Computed values

1. LaPd2Sb2 in P4/nmm, (100) surface, 4.6 Å film: DFT-PBE average DOS within approximately ±0.2 eV of the Fermi level 0.545 states/eV per atom
2. fluorite-type NiSi2: WC average DOS within approximately ±0.2 eV of the Fermi level 0.304 states/eV per atom, Fermi velocity averaged over the Fermi surface 6.848 10⁵ m/s
3. (110)-oriented AlPtCo2 surface in Pmmm, 6.4 Å thin film: DFT-PBEsol average DOS within approximately ±0.2 eV of the Fermi level 1.286 states/eV per atom, spin polarisation of the electronic states near the Fermi level -63.83 %, largest on-site spin moment 1.440 μ_B
4. (100)-oriented SnRh2V surface in I4/mmm, 4.0 Å thin film: DFT-PBEsol average DOS within approximately ±0.2 eV of the Fermi level 0.942 states/eV per atom, largest on-site spin moment 0.000 μ_B
5. MnCo2 in P-3m1, (0001) surface, 17.8 Å film: DFT-PBE (remark: doubtful) average DOS within approximately ±0.2 eV of the Fermi level 1.640 states/eV per atom
6. L12 PdAu3 in Pm-3m, (111) surface, 4.7 Å film: DFT-PBEsol (remark: doubtful) average DOS within approximately ±0.2 eV of the Fermi level 0.592 states/eV per atom
7. (100)-oriented monoclinic CoGe surface in C2/m, 5.7 Å thin film: DFT (r2SCAN) average DOS within approximately ±0.2 eV of the Fermi level 0.730 states/eV per atom
8. PtVSi in F-43m: revPBE average DOS within approximately ±0.2 eV of the Fermi level 0.764 states/eV per atom, spin polarisation of the electronic states near the Fermi level 97.85 %, largest on-site spin moment 0.992 μ_B
9. PtFe, (110) film, about 8 Å thick, with Co for the outermost Fe: DFT-PBEsol average DOS within approximately ±0.2 eV of the Fermi level 1.114 states/eV per atom, spin polarisation of the electronic states near the Fermi level -50.18 %, largest on-site spin moment 2.931 μ_B
10. AgLi3 in P6_3/mmc: WC average DOS within approximately ±0.2 eV of the Fermi level 0.358 states/eV per atom
11. (100)-oriented ordered RuP0.5Sb0.5 surface in Pmn2_1, 4.7 Å thin film: DFT-PBE average DOS within approximately ±0.2 eV of the Fermi level 1.014 states/eV per atom
12. PdCoSi2 in P2_1: DFT-PBEsol average DOS within approximately ±0.2 eV of the Fermi level 0.440 states/eV per atom